We ran r²SCAN+rVV10 on a shorted capacitor of wurtzite Al0.67Sc0.33N (0001) between Pt(111) electrodes (8 cation planes thick, ordered alloy with zigzag chains of the rarer cation, fcc Pt strained to fit the film, abrupt single-domain model, with Al in place of the metal of the electrode's first plane at its top interface, polarized away from the top interface, at the interface that the polarization points away from) (remark: not checked against measurements; an electrode reconstructed) and found that its distance from the film's outermost cations to the electrode's first plane is 3.77 Å, its buckling of the electrode's first plane is 2.68 Å, its Bader charge of the nearer half of the electrode is 8.49 e/nm², its mean Bader charge of the film's outermost N is -2.19 e and its greatest height of the film's N beyond its outermost cations is 0.74 Å.
We ran r²SCAN+rVV10 on a shorted capacitor of polar (Pca21) Hf0.5Zr0.5O2 (111) between Rh(111) electrodes (6 cation planes thick, ordered alloy, fcc Rh strained to fit the film, abrupt single-domain model, polarization counted from cubic fluorite, with 1 O removed for each outermost cation at its top interface, polarized away from the top interface, at the interface that the polarization points away from) (remark: not checked against measurements) and found that its distance from the film's outermost cations to the electrode's first plane is 2.25 Å, its buckling of the electrode's first plane is 0.30 Å and its Bader charge of the nearer half of the electrode is -6.03 e/nm².